Calculated properties

Compound & Symmetry & System & Theory & Result \\
\hline
Au4BaRb2 & R-3m, no. 166 & - & r2SCAN & atomic volume 38.9 A^3/atom \\
TaMgLi3O5 & P-1, no. 2 & (21-1) surface plane & PBEsol & surface energy σ 1.01 J/m2 \\
AlZnPd2 & Fm-3m, no. 225 & (110) surface plane & r2SCAN & surface energy σ 1.35 J/m2 \\
InZn17Cd17RbSe36 & P1, no. 1 & - & HSEsol & net magnetic moment μ 0.00 Bohr magnetons per atom \\